Formula; Space group; System; Functional; Remark; E_form [eV]
MnTe2; Cmcm; Te_{Mn}^{0}, supercell size: 24 atoms, chemical potential limit: Mn-rich; r²SCAN+rVV10; doubtful: it includes the strain energy of another functional's geometry; 2.83
IrRh4Al5; P4/mmm; H_{i}^{0}, 40-atom supercell, elemental reference states; r²SCAN+SOC; doubtful: it includes the strain energy of another functional's geometry; 1.46
Sn8Ge2S9Se; P1; neutral Ge-on-S antisite (site 7 of 9), 40-atom cell, from the pure elements; r²SCAN; doubtful: it includes the strain energy of another functional's geometry; 1.70
ordered Sn0.75Ge0.25O2; Pmmm; V_{O}^{0} (site 1 of 4), 24-atom supercell, elemental reference states; r²SCAN; -; 4.62
Ca2Ni2Zn; Immm; V_{Ni}^{0}, 40-atom supercell, elemental reference states; PET-OMat-S (machine-learned potential); -; 0.80
Sc2CoSi2; C2/m; V_{Sc}^{0} (10-fold site), 30-atom supercell, elemental reference states; r²SCAN; -; 3.72
IrPt2S6; C2/m; neutral S vacancy (next to 3 Pt), 27-atom cell, from the pure elements; rVV10; -; 1.69
Li4Sr3Ge2N6; C2/m; V_{N}^{0} (4-fold site), 45-atom supercell, elemental reference states; r²SCAN; -; 3.17
Ba2AuN2; P-1; V_{Ba}^{0}, 30-atom supercell, elemental reference states; r²SCAN; -; 2.90
FeMn2S4; Cm; V_{Fe}^{0}, 28-atom supercell, elemental reference states; PET-OMat-S (machine-learned potential); doubtful; 1.40
Ca3Ir2B; C2/c; neutral B vacancy, 24-atom cell, from the pure elements; r²SCAN+SOC; doubtful: it includes the strain energy of another functional's geometry; 1.63
V6AuSi; Pm-3; neutral vanadium-on-Si antisite, 32-atom supercell, elemental reference states; PBEsol; -; 1.34
SrPdMnGe2; I-4m2; Pd_{Ge}^{0}, 25-atom supercell, elemental reference states; PBEsol; -; 0.82
Zr6C3N2; C2/m; V_{N}^{0}, 33-atom supercell, elemental reference states; vdW-DF-cx; doubtful: it includes the strain energy of another functional's geometry; 4.08
BaMnZnF6; P312; V_{F}^{0}, 27-atom supercell, elemental reference states; PBEsol; -; 5.08
Ba5Ag2Sn; Fmmm; Ag_{i}^{0}, 32-atom supercell, elemental reference states; r²SCAN; -; 0.39
Pb2HfSnO6; R3; Hf_{Pb}^{0} (site 1 of 2), 30-atom supercell, elemental reference states; PET-MAD-S 1.6 (machine-learned potential); -; -4.05
Sn3As2Se6; P-3; As_{Sn}^{0} (8-fold site), 33-atom supercell, elemental reference states; r²SCAN; -; 2.04
YScGa2N4; P2/m; V_{Y}^{0}, 32-atom supercell, elemental reference states; PBEsol; -; 7.92
In3Ga5P2As6; C2; Ga_{In}^{0} (next to 3 As and 1 P), 32-atom supercell, elemental reference states; PET-OMat-S (machine-learned potential); -; -0.25
Rh2Al3; P-3m1; Rh_{i}^{0}, supercell size: 30 atoms, chemical potential limit: Al-rich; r²SCAN; -; -0.86
MnZn2WO6; R3; Mn_{Zn}^{0} (6-fold site), 40-atom supercell, elemental reference states; HSE06; not the ground state; -1.05
Al6N3P2As; Pm; V_{Al}^{0} (site 6 of 6), 24-atom supercell, elemental reference states; PET-MAD-S 1.6 (machine-learned potential); -; 2.85
V2Al3; C2/m; v_{Al}^{0} (14-fold site), supercell size: 30 atoms, chemical potential limit: V-rich; r²SCAN; -; 2.42
V5Al2C3; R-3m; neutral C vacancy (site 1 of 2), 40-atom cell, from the pure elements; LDA; doubtful: it includes the strain energy of another functional's geometry; 2.85
Y8Ge3PS4; R-3m; neutral S vacancy (site 1 of 2), 32-atom cell, from the pure elements; PBEsol; -; 4.71
SnGe11; Pm; neutral Ge vacancy (site 2 of 11), 24-atom cell, Sn-rich; SCAN; doubtful: it includes the strain energy of another functional's geometry; 1.69
Nb6NiCu; I4/mmm; V_{Nb}^{0} (next to 2 Cu, 10 Nb and 2 Ni), 32-atom supercell, elemental reference states; MACE-MPA-0 (machine-learned potential); -; 2.25
Hf2WTiC4; R3m; neutral C vacancy (next to 3 Hf and 3 Ti), 32-atom cell, from the pure elements; HSE06; doubtful: it includes the strain energy of another functional's geometry; 1.12
AgIn4AlSe8; P-42m; V_{Se}^{0} (next to 1 Al and 2 In), 28-atom supercell, elemental reference states; MACE-MPA-0 (machine-learned potential); -; 2.09
Mg3Pd4Al; I4/mmm; V_{Mg}^{0} (14-fold site), 32-atom supercell, elemental reference states; r²SCAN+D3(BJ); -; 2.27
YNiZn11; P-1; V_{Zn}^{0} (next to 10 Zn), 26-atom supercell, elemental reference states; OFR2; doubtful: it includes the strain energy of another functional's geometry; 0.80